Simulation summary

Q: What does MACE-MPA-0 (machine-learned potential) give for Mn7PdN2 in P4/mmm (remark: not the ground state; without LO-TO splitting)?
A: The maximum zone-center phonon frequency (no LO-TO splitting) is 593 cm⁻¹.

Q: What does MACE-MPA-0 (machine-learned potential) give for MoCoMn3Ge3 in P6322, no. 182 (remark: without LO-TO splitting)?
A: The maximum zone-center phonon frequency (no LO-TO splitting) is 280 cm⁻¹.

Task: estimate the PET-MAD-S 1.6 (machine-learned potential) result for ordered Mo0.5W0.5O3 in P4mm, no. 99 (-3% equibiaxial strain in (001)) (remark: without LO-TO splitting).
Answer: maximum zone-center phonon frequency (no LO-TO splitting) 1082 cm⁻¹

Task: estimate the PET-MAD-S 1.6 (machine-learned potential) result for Cd3SeTe2 in I-4m2, no. 119 (in the unit cell of Hg3SeTe2) (remark: without LO-TO splitting).
Answer: maximum zone-center phonon frequency (no LO-TO splitting) 161 cm⁻¹

Task: estimate the Stillinger-Weber (force field) result for Cd5S4Te in I-4 (remark: without LO-TO splitting).
Answer: maximum zone-center phonon frequency (no LO-TO splitting) 372 cm⁻¹

Q: What does PET-OMat-S (machine-learned potential) give for CuGe2SeTe2 in Imm2, no. 44 (remark: without LO-TO splitting)?
A: The maximum zone-center phonon frequency (no LO-TO splitting) is 220 cm⁻¹.

Q: What does rVV10 give for C6H2B2Cl2O4 in P-1, no. 2 (at a pressure of 6 GPa) (remark: without LO-TO splitting)?
A: The maximum zone-center phonon frequency (no LO-TO splitting) is 3238 cm⁻¹.

Q: What does PET-OMat-S (machine-learned potential) give for ZnNi2Sc3 in P4/mmm, no. 123 (remark: without LO-TO splitting)?
A: The maximum zone-center phonon frequency (no LO-TO splitting) is 255 cm⁻¹.

Task: estimate the MACE-MPA-0 (machine-learned potential) result for Pt3Fe4Mn in Pmm2, no. 25 (remark: not the ground state; without LO-TO splitting).
Answer: maximum zone-center phonon frequency (no LO-TO splitting) 237 cm⁻¹

Task: estimate the AM05 result for InAu5 in R32, no. 155 (remark: without LO-TO splitting).
Answer: maximum zone-center phonon frequency (no LO-TO splitting) 160 cm⁻¹

Task: estimate the SG4 result for TlNa2Bi in Pmmn (remark: without LO-TO splitting).
Answer: maximum zone-center phonon frequency (no LO-TO splitting) 174 cm⁻¹

Task: estimate the DFT (r2SCAN) result for Na2LiRhH6 in P-3m1 (remark: without LO-TO splitting).
Answer: maximum zone-center phonon frequency (no LO-TO splitting) 1902 cm⁻¹

Q: What does PET-MAD-S 1.6 (machine-learned potential) give for BiCsF4 in C2, no. 5 (remark: without LO-TO splitting)?
A: The maximum zone-center phonon frequency (no LO-TO splitting) is 425 cm⁻¹.

Task: estimate the PET-OMat-S+D3(BJ) (machine-learned potential) result for ordered Sb2Se0.25S1.25Te1.5 in Pm, no. 6 (remark: without LO-TO splitting).
Answer: maximum zone-center phonon frequency (no LO-TO splitting) 244 cm⁻¹

Task: estimate the SevenNet-0 (machine-learned potential) result for CsAgF4 in P4/mmm (remark: without LO-TO splitting).
Answer: maximum zone-center phonon frequency (no LO-TO splitting) 473 cm⁻¹

Q: What does PET-MAD-S 1.6 (machine-learned potential) give for HgLiTlTe2 in I-4m2, no. 119 (remark: without LO-TO splitting)?
A: The maximum zone-center phonon frequency (no LO-TO splitting) is 244 cm⁻¹.